Cl3 Cs1 In1 (No. 221) was studied in optB86b-vdW, where its DOS within ~0.2 eV of E_F equals 0.180 states/eV per atom. As3 Ca3 Mg6 N1 Sb2 (No. 157) was studied in TPSS, where its conduction-band effective mass equals 0.17 m₀. Within LDA, ordered Ba0.5Ca0.5AgAs (No. 164) (remark: doubtful: it includes the strain energy of another functional's geometry) is found to have an enthalpy of formation of -0.8 eV/atom. VSn (P213) was studied in r²SCAN+SOC, where its enthalpy of formation equals 0.1 eV/atom. Mg1 S4 Ta2 (No. 44) (8 GPa) was studied in HSE06, where its computed VBM–CBM gap equals 0.6 eV. Ba2 Ge1 S2 Se2 (No. 11) was studied in SevenNet-l3i5 (machine-learned potential), where its volume equals 30 A^3/atom. Within GW (G0W0@LDA), half-Heusler ZrPdPb is found to have a computed lowest direct bandgap of 1.326 eV. Within r²SCAN+D3(BJ), Bi2 S4 Sr1 (No. 160) is found to have a computed VBM–CBM gap of 0.0 eV. Ba1 Ga6 Pd1 (No. 123) (-1% isotropic strain within the (001) plane) was studied in r²SCAN, where its strain energy equals 1.424 meV atom⁻¹ and its mean in-plane stress (negative in compression) equals -1.086 GPa. Within PBEsol, Rb3NbSeTe3 (R3m) (remark: without LO-TO splitting) is found to have a highest Γ-point phonon frequency of 315 cm-1. Ca1 Mg1 O4 (No. 148) (P-1 site ordering, fraction of unlike pairs = 50%) was studied in PBEsol, where its volume equals 11 A^3/atom. Within PBEsol, Al3 Ni1 (No. 47) (-0.8% isotropic strain within the (001) plane) is found to have a volume of 14 A^3/atom. Within PET-OMat-S (machine-learned potential), RuSi (Fm-3m) is found to have a volume of 15 A^3/atom. Within r²SCAN, Hf3 Sn1 (No. 194) is found to have a DOS within ~0.2 eV of E_F of 0.706 states/eV per atom. Within HSE06, Al1 Ga4 In1 P6 (No. 25) (uniaxially strained by +3% along [001]) is found to have a computed lowest direct bandgap of 2.344 eV, a directional harmonic mean hole mass ⟨1/m_h*⟩⁻¹ of 0.251 m₀, a strain energy of 5.773 meV atom⁻¹ and a tension-positive uniaxial stress of 2.985 GPa. Within r²SCAN, Ba1 Co1 Fe1 P2 (No. 5) is found to have an enthalpy of formation of -0.8 eV/atom. Ba1 H4 O4 P2 (No. 68) was studied in r²SCAN+D3(BJ), where its directional harmonic mean hole mass ⟨1/m_h*⟩⁻¹ equals 1.512 m₀. Within SevenNet-0 (machine-learned potential), NaDySSe (R3m) is found to have a C44 of 17.04 GPa, a Voigt-Reuss-Hill Poisson ratio ν_VRH of 0.269, a polycrystalline longitudinal sound velocity of 3.752 km/s, a transverse wave speed c_T in a polycrystalline solid of 2.108 km/s and a Debye temperature Θ_D from the average sound velocity of 240.5 K. Al2 S1 Se2 (No. 109) (uniaxial strain ∥ [110]: -3.6%, transverse dimensions constant) was studied in rSCAN, where its directional harmonic mean hole mass ⟨1/m_h*⟩⁻¹ equals 0.620 m₀. Within HSE06+BSE, Br1 H1 O1 Pb1 (No. 186) is found to have a 589 nm refractive index with excitonic contributions included of 2.524. Al5 In2 P5 Sb2 (No. 160) was studied in MACE-MPA-0 (machine-learned potential), where its incompressibility equals 73 GPa. Pd5 Re3 (No. 65) was studied in PBEsol+DMFT, where its computed VBM–CBM gap equals 0.0 eV. In8 Rh1 U2 (No. 123) was studied in PET-OMat-S (machine-learned potential) (remark: not the ground state), where its enthalpy of formation equals -0.1 eV/atom. C18H12N6NiS4 (No. 2) was studied in rVV10 (remark: without LO-TO splitting), where its highest Γ-point phonon frequency equals 3288 cm-1. Rb3NaAu2Sb2 (Pm) was studied in DSH, where its computed VBM–CBM gap equals 1.6 eV. Fe1 Rh1 Sn2 Sr2 (No. 115) was studied in r²SCAN (remark: not the ground state), where its total magnetic moment per atom equals 0.5 Bohr magnetons per atom. ordered Zn0.5Cd0.5Se2 (No. 14) was studied in HSE06, where its volume equals 23 A^3/atom. Fe2PtAu3Ir2 (Pmmm) (-0.8% biaxial strain in the (010) plane) was studied in PBEsol+DMFT, where its largest long-lived d-shell local moment in the paramagnetic state equals 2.770 μ_B and its largest instantaneous d-shell magnetic moment equals 2.935 μ_B. Within r²SCAN, Pd3 V1 (No. 194) (remark: without LO-TO splitting) is found to have a highest Γ-point phonon frequency of 240 cm-1. Ge6 Ir4 Mn1 (No. 121) (cell parameters taken from MnCo4Ge6) was studied in HSE06, where its computed VBM–CBM gap equals 0.0 eV. Within BLYP, FeIr2Al4 (P4/mmm) (remark: doubtful: it includes the strain energy of another functional's geometry) is found to have an E − E(I4/mmm ordering) of -17.48 meV atom⁻¹. Within PET-OMat-S (machine-learned potential), Mn13 Sn3 (No. 221) is found to have a softest optical mode frequency at q = 0 (negative if unstable) of 91.79 cm-1.